Calculated properties

Within r²SCAN0, lithium nitride (No. 221) (+1.5% [001] uniaxial strain) is found to have a theoretical energy gap of 2.57 eV. In experiments on unstrained Li3N (P6/mmm), the band gap is 2.2 eV (300 K).
MgBa2P2 (No. 36) was studied in DD-r²SCANH, where its theoretical energy gap equals 1.88 eV.